Simulation summary

bulk AlAs (F-43m) in which 1.56% of the aluminum sites are occupied by tin (impurity density 3.4×10²⁰ cm⁻³) (periodic array of neutral dopants, at the undoped r2SCAN lattice, no spin-orbit coupling) was studied in TASK on r2SCAN geometries (remark: not checked against measurements; dopant states pin the Fermi level, so the carrier count is an estimate), where its mean energy of the majority-spin Sn s level in the conduction band (above the valence band edge) equals 2.46 eV, its bottom of the majority-spin Sn s level in the conduction band (above the valence band edge) equals 2.22 eV, its top of the majority-spin Sn s level in the conduction band (above the valence band edge) equals 2.54 eV, its filling of the majority-spin Sn s level in the conduction band equals 73 % and its share on Sn of the majority-spin Sn s level in the conduction band equals 31 %.

Within r2SCAN on HSE06 geometries, the niobium–fluorine complex (Nb(Zr)–F(O)) in monoclinic ZrO2 (charge +1, spin 1/2, on the O site with 3 Zr at a mean 2.09 Å, about C1 symmetry, nucleus: Zr with 7 O at 2.05 to 2.31 Å, 3.5 Å from the atom with the most spin) (remark: hardly checked against measurements for such a metal; the isotropic part lacks core polarization; in a test radical the isotropic part was over 25% off the all-electron value) is found to have a ⁹¹Zr dipolar hyperfine term T (A∥ = a_iso + 2T) of -0.37 MHz.

The band of the C-C stretch of CH3 bonded to C (one mode per cell) at the reacting site after the step O-MoCl4* + BEt3 → O-MoEtCl3* + BEt2Cl (earlier: MoCl5 binds at O-H and loses Cl as HCl) on α-cristobalite SiO2(101) surface with 4.9 single silanol groups per nm² (1.6 nm² cell) was studied in rev-vdW-DF2 (remark: not checked against measurements; the product may have lower forms), where its surface-normal component of the infrared intensity per cell equals 16 km/mol.

Migration of the osmium interstitial in TaSi2 (P6222, no. 180) was studied in optB86b-vdW on r2SCAN geometries (remark: not checked against measurements), where its Em along [001] equals 2.08 eV, its 3D migration barrier equals 2.18 eV and its formation energy of the highest transition state for Os migration, referenced to bulk Os equals 5.39 eV.

the reaction cyclo[CH(SiH)CHCHCHCH]* → cyclo[CH(Si)CHCHCHCH]* + H* on Si/Ti-terminated C54-TiSi2(131) (axes a < b < c) was studied in optB88-vdW//rev-vdW-DF2 (remark: not checked against measurements), where its reaction energy with each species adsorbed separately equals -0.03 eV.

Lanthanum substituting for titanium (La(Ti)) in tetragonal BaTiO3 (P4mm, no. 99) was studied in DD-RSH-CAM (remark: the perfect host is probably unstable at 0 K), where its nearest-neighbor La-O distance (charge state +1) equals 2.26 Å and its lanthanum displacement from the lattice site in the +1 charge state equals 0.17 Å.

Within ωB97M-V//ωB97X-D3(BJ), the gas-phase protolysis MoO2(acac)2 + H2O2 → MoO2(acac)(OOH) + Hacac (Hacac: acetylacetone (enol), acac: acetylacetonate) (remark: this method missed its lab check on activation energies; the saddle lies below the separated products) is found to have a singlet TS enthalpy relative to isolated reactants (T = 298 K) of -0.1 kJ mol⁻¹.

Within PBEsol, TiO2 (anatase, 16 f.u.) with Ti partially replaced by 3 P and 1 Li (lowest arrangement found, stress-free, space group P1, the ideal anatase cell's axes a ≤ b) (remark: not checked against measurements) is found to have an a of 3.755 Å, a b of 3.799 Å, a unit cell parameter c of 9.973 Å, a V/f.u. of 35.51 Å^3 and a maximum deviation from 90° of the angles between lattice vectors of 3.1 °.

Within r2SCAN on r2SCAN+rVV10 geometries, the reaction Si-O + HBr → Si-Br + H-O of one molecule with one Si-O bond in amorphous Si4O5N2 (at one 1.64 Å bond picked as typical, with the attacked Si bonded to 3 O and 1 N, and the leaving O to 2 Si at an angle of 117° to the bond) (remark: barely checked against measurements; a learned potential made the glass; probably about 0.2 eV too low, to judge by coupled cluster on molecules) is found to have a transition state energy ETS (referenced to the free gas and pristine glass) of 2.74 eV and a barrier to reaction from the molecule's energetically most favourable state beside the bond of 1.03 eV.

Within PBEsol on r2SCAN geometries, a recoiling In atom in ordered In0.5Ga0.5As (CuAu-ordered zinc blende structure, bonded to 4 As, 144-atom cell at 0 K, kicked about 3° off [001], 50° from pointing at a bonded neighbour, on a line that passes 2.0 Å from the As atom 1.7 Å ahead, one trajectory after a recoil of 18.8 eV) (remark: not checked against measurements) is found to have a trajectory maximum of E_pot − E_pot(perfect crystal) of 12.18 eV.

Hafnium substituting for aluminum (Hf(Al)) in α-Al2O3 (R-3c, no. 167) (charge -1, no free-carrier scattering, 1e20 defects/cm³, averaged over directions) was studied in PBEsol (partly with r2SCAN force constants) + T-matrix and Boltzmann transport (remark: the same calculation in r2SCAN missed its lab check on dopants that give free carriers; the defect's scattering is probably a little low; may not be converged in the phonon mesh), where its lattice contribution to thermal conductivity at room temperature including boundary scattering with Lb = 20 nm equals 9.54 W/mK, its lattice contribution to thermal conductivity at room temperature including boundary scattering with Lb = 100 nm equals 13.6 W/mK and its lattice contribution to thermal conductivity at room temperature including boundary scattering with Lb = 1000 nm equals 18.2 W/mK.

Within PBEsol on r2SCAN geometries, palladium substituting for aluminum (Pd(Al)) in NbAl3 (I4/mmm, no. 139) (the lowest of the inequivalent sites) (remark: not checked against measurements) is found to have a defect formation energy of dissolved Pd, chemical potentials fixed by bulk Pd and bulk Al of -0.27 eV.